Calculations on an unsupported nanowire of diameter 0.48 nm with its axis along [110], made of Cu in Fm3̄m (4 atoms/cell, 300 K, I ∥ wire axis) with RPBE on rescaled r2SCAN geometries (remark: not checked against measurements) yield a Sharvin conductance of 3.00 G₀, a ballistic conductance per unit cross-sectional area of 1.22 ×10¹⁵ S/m², a specific ballistic conductance (G/A) divided by its bulk value of 1.09 and a conductivity normalised by its bulk value at the same constant τ of 1.11. Calculations on the gas-phase dissociative ionization e⁻ + Ge(NMe2)4 → Ge(NMe2)3⁺ + NMe2 + 2 e⁻ with B2GP-PLYP-D3(BJ)//ωB97X-D3(BJ) (remark: not checked against measurements) yield a thermodynamic energy threshold E_thr at 0 K of 8.67 eV. Calculations on the gas-phase reaction Co(CO)2(NO)(CNMe) → Co(CO)2(NO) + CNMe (CNMe: methyl isocyanide) with a collision-limit estimate on r2SCAN-D4//PBE0-D3(BJ) (remark: not checked against measurements; the functionals disagree widely; the program warned about an electronic state) yield a log10(k∞,max/s⁻¹) at 200 °C of -3.8, a log10(k∞,max/s⁻¹) at 300 °C of 0.0 and a log10(k∞,max/s⁻¹) at 400 °C of 2.7. Calculations on the reaction AsH2* → AsH* + H* (decomposition of an adsorbed fragment; the group's H moves to a surface As atom that is three or more bonds from its site, and its As atom bonds to a surface Ga atom that is two bonds from its site) at a threefold atom at the trench's edge and the dimer atom that it bears (Ga-AsH2 and As-H) on otherwise bare β2(2×4)-reconstructed GaAs(001) surface (2.55 nm² slab cell) with transition-state theory on rev-vdW-DF2//r2SCAN+rVV10 (remark: r2SCAN+rVV10 missed its lab check on barriers) yield a lg(k/s⁻¹) at 400 °C of 3.3, a lg(k/s⁻¹) at 550 °C of 5.0 and a lg(k/s⁻¹) at 700 °C of 6.1. With LAK, we obtain for ScAg₂ in I4/mmm (r2SCAN-relaxed structure) a ρ₀λ product along a (constant mean free path approximation) of 16.1 ×10⁻¹⁶ Ω m², a resistivity–mean free path product for transport along c, constant-λ approximation of 17.3 ×10⁻¹⁶ Ω m² and a resistivity scaling figure of merit ρλ (constant-λ approximation, from orientation-averaged σ) of 16.5 ×10⁻¹⁶ Ω m². With r2SCAN+rVV10, we obtain for the reaction B-C + NH3 → B-NH2 + H-C of one molecule with one B-C bond in amorphous SiBCN with 8% H (modelled as Si28B24N54C8H10) (at one 1.72 Å bond picked for a low transition state, with the attacked B bonded to 1 N and 2 C, and the leaving C to 4 B at angles of 87°, 109° and 119° to the bond, before the molecule comes) (remark: the glass is a bond-switching model) a net Bader charge of the boron atom under attack of 1.93 e and a Bader charge on the leaving C atom of -2.48 e. With ωB97X-D3(BJ), we obtain for the homogeneous gas reaction MoO₂Cl₂ + BH₃ → MoH(O)(BH₂O)Cl₂ (addition route) an interatomic distance of the former B–H bond in the product of 4.35 Å, a B-H Mayer BO (cleaved bond, product) of 0.00, a length of the new molybdenum–hydrogen bond in the reaction product of 1.66 Å, a Mayer bond order between the newly bonded Mo and H atoms in the product of 0.91, a length of the new boron–oxygen bond in the reaction product of 1.35 Å and a Mayer bond order between the newly bonded B and O atoms in the product of 1.11. With HSE06-D3(BJ)//r2SCAN+rVV10, we obtain for the etch step (*N)3SiF + HF(g) → (*N)2SiF2 + *NH (HF breaking the Si-N back bond) on amorphous Si₃N₄ surface with 4.3 F/nm² and 4.3 NH/nm² (Si site, starting coordination 1 F (1.58 Å) + 3 N (1.73, 1.77, 1.80 Å), rupture of the 1.80 Å bond, lateral cell area 1.16 nm²) (remark: its edge-sharing tetrahedra may be unusually reactive; one patch of a glass that a learned potential made; one site of one small amorphous model; the surface is metastable, as it has a lower form) a calculated HOMO–LUMO gap of the thin slab with the reaction products adsorbed, including surface states of 5.05 eV. Calculations on the reactant complex (RC) of the protolysis HfCl₄(g) + HCOOH(g) → Hf(HCOO)Cl₃(g) + HCl(g) (total electron spin 0) with ωB97M-V//ωB97X-D3(BJ) (remark: not checked against measurements) yield a relative enthalpy at 298 K (vs. separated reactants) of -77.6 kJ/mol. Calculations on an N atom (in C4H12N, which has no bond to the surface; bonded to 2 H and 2 C; donating 2 H bonds to O) of reacted HNEt2 (turned into C4H12N (with H from the slab, with no bond to the surface)) on amorphous SiO2 with 4.1 OH per nm² (coverage 0.69 per nm²) with PBEsol ΔSCF on r2SCAN+rVV10 geometries (remark: not checked against measurements; one small patch, and a learned potential made the glass; the surface is metastable, as it has a lower form; other products may be lower) yield a core-level N 1s binding-energy shift (relative to N bonded to H and 2 C in gaseous HNEt2) of 2.58 eV. Calculations on a Zn atom (bonded to 4 O at 1.89 to 2.00 Å) in amorphous 5:1:3 indium-gallium-zinc oxide (defect-free, melt-quenched sample 1) with DFT (r2SCAN) (remark: such values missed their lab check; a learned potential made the glass) yield a ⁶⁷Zn quadrupolar coupling constant C_Q of 21.2 MHz and an asymmetry parameter of the nuclear quadrupole interaction of 0.63. Calculations on a lone gold (Au) atom on free-standing pristine graphene, lattice stretched 2% in both in-plane directions with rev-vdW-DF2 on r2SCAN+rVV10 geometries (remark: not checked against measurements) yield a through-sheet diffusion barrier from where the atom lands of 10.07 eV. With LC-ωPBE-D3(BJ)/SMD//B3LYP-D4, we obtain for the aqueous cleavage of the Si-N bond of Si(OH)3-NHSiH3 (a cluster model of silicon nitride) by acetic acid (associative attack at 1 molar etchant, with 3 more water molecules included explicitly) (remark: this method missed its lab check; ωB97M-V's Si-N barriers are far below those from measured etch rates) a Gibbs free energy barrier at 25 °C (largest rise from the reactants or any preceding minimum) of 51.5 kJ/mol and a log10(k_Eyring/s⁻¹) per bond at 25 °C with 1 mol/L etchant of 3.8. With PBE0-D3(BJ)//ωB97X-D3(BJ), we obtain for the gas-phase bond fission of MoF₂ yielding MoF + F (remark: not checked against measurements) an energy required to break the bond at T = 0 K of 5.12 eV. Calculations on Cr on Si's site in diamond cubic Si in Fd-3m (charge -1, spin 3/2, about C3v symmetry, nucleus: Si with 3 Si at 2.32 Å and 1 Cr at 2.43 Å, 2.43 Å from the atom with the most spin) with r2SCAN on HSE06 geometries yield an integrated spin magnetization in the atom's Voronoi volume of 0.009 electrons. With DFT (r2SCAN), we obtain for ZnS in the B4 (wurtzite) structure (stress-free, single domain) (remark: not checked against measurements) a piezo coefficient d33 of 1.8 pm/V, a piezo coefficient d31 of -1.2 pm/V, a piezo coefficient d15 of -3.6 pm/V and a substrate-clamped piezoelectric response d33,f along c of 1.06 pm/V. With rev-vdW-DF2, we obtain for cyclo[CH₂CH₂CH₂CH₂CH₂CH₂CH₂CH]* + * → cyclo[CH₂CH₂CH₂CH₂CH₂CH₂CHCH]* + H* over Ru(0001) a r(C···H) of the scissile bond in the transition structure of 1.39 Å, a magnitude of the imaginary frequency at the transition state in the rigid-slab approximation of 481 cm⁻¹, a net QTAIM charge on the adsorbate in the transition state of -0.13 e and a zero-point energy correction to the forward activation energy of -0.06 eV. With DFT (PBEsol), we obtain for wurtzite AlN with B on 8.33% of the cation sites ((0001) film at -3% biaxial strain, one quasi-random Al44B4N48 cell, uniform polarization reversal through the layered hexagonal structure) (remark: not checked against measurements) a polarization reversal barrier of 569.2 meV per formula unit and an E_reversed − E_initial (dopants fixed in place) of 0.0 meV per formula unit. Calculations on an O atom (bonded to 1 In and 3 Zn; 3.87 Å from the defect) at an O vacancy holding one H (charge +1; as H on metal; the missing O was bonded to 1 In, 1 Ga and 1 Zn; nearest metals Ga at 1.8 Å, In at 2.1 Å, Zn at 2.4 Å, In at 3.2 Å and Zn at 3.3 Å) in amorphous 4:2:3 indium-gallium-zinc oxide with DFT (r2SCAN) (remark: such values missed their lab check; a learned potential made the glass; the sign means little, as η is near 1) yield a C_Q(¹⁷O) of -1.64 MHz and an asymmetry parameter of the nuclear quadrupole interaction of 0.97. With PBE0-D3(BJ)//ωB97X-D3(BJ), we obtain for the gas-phase dissociative ionization e⁻ + Si(nPr)F2 → SiF2 + nPr⁺ (rearranged) + 2 e⁻ (remark: not checked against measurements) a thermodynamic energy threshold E_thr at 0 K of 8.97 eV. Calculations on Ga on Zn's site next to N on O's site in InGaZnO4 in P2/m (Ga and Zn ordered in rows, charge 0, on the O site with 2 Ga at 1.89 to 1.90 Å and 2 Zn at 1.99 to 2.34 Å, atom: O with 1 Ga at 2.00 Å and 3 In at 2.17 to 2.19 Å, 2.0 Å from the defect) with r2SCAN ΔSCF (remark: such values missed their lab check) yield an O 1s BE shift referenced to the same crystallographic site in the pristine host of 0.06 eV, an O 1s XPS chemical shift vs. the mean of all oxygen sites in the defect-free crystal of -0.18 eV, an O 1s initial-state CLS vs. the equivalent site in defect-free bulk of 0.06 eV and a screening contribution to the O 1s binding-energy shift with respect to the corresponding site in the pristine crystal of 0.00 eV. Calculations on a (001) superlattice of perovskite SrTiO3 and LaAlO3 (2 and 2 cation planes in turn, stress-free, space group P4bm, pseudocubic axes a ≤ b) with DFT (LDA) (remark: not checked against measurements; omits the quantum motion that keeps real SrTiO3 non-polar) yield a mean polar off-centring of titanium along the a axis of 0.000 Å, a site-averaged Ti polar displacement δb of 0.000 Å, an avg. Ti polar shift ∥ c of 0.080 Å and a P_ion (formal charges) of 3.8 μC/cm2. Calculations on an O atom (bonded to C; one of 3 alike) of gaseous tricarbonyl(2,3-dimethylbutadiene)ruthenium (Ru(dmbd)(CO)3) (isolated molecule) with r2SCAN ΔSCF on r2SCAN+rVV10 geometries (remark: its lab check passed, but lacked some of these elements) yield a binding energy Eb of the oxygen 1s level with respect to the vacuum level on a scale anchored to one measured peak of 539.18 eV, a ΔEB(O 1s) relative to O bound to 2 H in H₂O(g) of -0.72 eV, an O 1s XPS shift due to initial-state effects, relative to O with 2 bonded H neighbors in H₂O vapor of 1.87 eV and a screening term in ΔEB(O 1s) relative to O bound to 2 H in H₂O(g) of -2.59 eV. With transition-state theory on r2SCAN+rVV10, we obtain for the reaction Hf(NMe2)4 → C8H23HfN4* + H* (by C-H scission; Hf(NMe2)4 = tetrakis(dimethylamido)hafnium) at a full inhibitor layer of bis(dimethylamino)dimethylsilane (bound by SiMe2(NMe2)2 → SiC6H17N2* + ½ H2; 0.7 per nm²) on bare Co(0001) slab (in-plane cell area 1.47 nm², pressure of the gas 10 Pa) (remark: not checked against measurements; with estimated vibrations) a log10 of the pre-exponential factor for the reaction from the adsorbed state in s⁻¹ at 250 °C of 13.1 and a log10 k_fwd (k_fwd in s⁻¹, adsorbed reactant) at 250 °C of -1.6.